When the reaction Rh(acac)(CO)* → Rh(acac)* + CO* on Al/Rh-terminated RhAl(110) (acac: acetylacetonate) is calculated with optB88-vdW//rev-vdW-DF2 (remark: this method puts whole depositions too far uphill), the ΔE_rxn (species adsorbed separately) is 0.15 eV.
When the reaction HF* → F* + H* on Si/Ti-terminated C54-TiSi2(131) (axes a < b < c) is calculated with rev-vdW-DF2 (remark: not checked against measurements), the ΔE_rxn (species adsorbed separately) is -1.43 eV.
When the reaction O-H* + Ru(cymene)(chd) → O-Ru(cymene)(chd·H)* (Ru(cymene)(chd) = (1,3-cyclohexadiene)(p-cymene)ruthenium) on amorphous SiO2 with 4.1 OH/nm² (1.45 nm² supercell) is calculated with rev-vdW-DF2//r2SCAN+rVV10 (remark: not checked against measurements; one patch of a glass that a learned potential made; the slab has a lower form), the adsorbed-product state energy with respect to the isolated reactants is -1.03 eV.
We ran RPBE//rev-vdW-DF2 on the reaction CHCHCHCC* → CHCHCC* + CH* on Cu(111) (remark: not checked against measurements) and found that its ΔE_rxn (species adsorbed separately) is 1.57 eV.
We ran optB88-vdW//r2SCAN+rVV10 on the reaction HfCp(NMe2)3 → Hf(C5H5)(NMe2)2* + NMe2* (HfCp(NMe2)3 = (cyclopentadienyl)tris(dimethylamido)hafnium) at a full inhibitor layer of ethanol (bound by EtOH → C2H5O* + ½ H2; 5.7 per nm²), less one molecule per cell, on bare Ru(0001) (1.57 nm² cell) (remark: not checked against measurements; a product has no bond to the surface, and might desorb; the inhibitors move aside, over an unknown barrier) and found that its adsorbed-product state energy with respect to the isolated reactants is -1.16 eV.
We ran r2SCAN on r2SCAN+rVV10 geometries on the reaction Hf-O + H2 → Hf-H + H-O of one molecule with one Hf-O bond in amorphous HfO2 (lowest found in a search over such bonds) (remark: the same calculation in r2SCAN+rVV10 missed its lab check on reaction energies; a learned potential made the glass; the search is unsure in glasses with a metal; the attacked bond doesn't fully break) and found that its ΔEr with respect to the isolated gas molecule and the empty glass host (exothermic if < 0) is 0.29 eV.
We ran RPBE//rev-vdW-DF2 on the elementary step Al(CH3CH(CH2)CH3)2* + RuCl4* → Al(CH3CH(CH2)CH3)2Cl* + RuCl3* over RuAl(100) with Al termination (remark: this method puts whole depositions too far uphill; a bond is so stretched that an adsorbate may be little more than its pieces) and found that its ΔE_rxn (species adsorbed separately) is -0.74 eV.
When the reaction Si-N + H2O → Si-OH + H-N of one molecule with one Si-N bond in hydrogenated a-SiCN containing 39 atom % H (Si36N22C28H54 supercell) (one representative bond, d(Si–N) = 1.72 Å, attacked Si bound to 3 N + 1 C, leaving N to 1 H + 2 Si, angles to the bond at N = 118°, 128°) is calculated with rev-vdW-DF2 on r2SCAN+rVV10 geometries (remark: the same calculation in r2SCAN+rVV10 missed its lab check on reaction energies; the glass is a bond-switching model), the ΔEr with respect to the isolated gas molecule and the empty glass host (exothermic if < 0) is 0.51 eV.